DFT results

Q: What does DFT-PBEsol give for BaMgBiF (P4/nmm)?
A: The cell volume per atom is 26 Å³ per atom.

Q: What does DFT-PBEsol give for SnCdCu2SeTe3 (Cm) (uniaxially strained by +1.5% along [010])?
A: The cell volume per atom is 28 Å³ per atom.